Formula, Case, Theory, Remark, "log10(net TOF / s⁻¹) at 250 °C, without competing reactions", "log10(net TOF / s⁻¹) at 400 °C, without competing reactions", "log10(net TOF / s⁻¹) at 550 °C, without competing reactions"
clean W(110) surface, "reaction MoCl5 → MoCl4* + Cl* at a full inhibitor layer of bis(dimethylamino)dimethylsilane (bound by SiMe2(NMe2)2 → SiC4H12N* + C2H6N*; 1.3 per nm²), less one molecule per cell,, 1.48 nm² supercell, gas pressure 10 Pa", transition-state theory on rev-vdW-DF2//r2SCAN+rVV10, "not checked against measurements; the product can fall back, so it assumes a further step that takes 1 s; with estimated vibrations", -0.8, -0.5, -0.2